DFT results

r2SCAN meta-GGA predicts that a Ga atom (neighbours O at 1.85, 1.85 and 1.87 Å; H at 1.59 Å; nearest metal Ga at 3.03 Å; 1.59 Å from the defect) at an O vacancy holding two H (charge 0; as two H on metals; the missing O was bonded to 1 In and 2 Ga; nearest metals Ga at 2.0 Å, Ga at 2.0 Å, In at 2.4 Å, Zn at 2.9 Å and Zn at 3.0 Å) in InGaZnO4 with an amorphous structure (remark: not checked against measurements; a learned potential made the glass; with the core hole its sign may differ) has an initial-state ΔBE(Ga 1s) vs. the Ga mean in the defect-free film of 0.32 eV and a ΔEB(Ga 1s, initial state) with respect to the same site in the defect-free cell of 0.09 eV.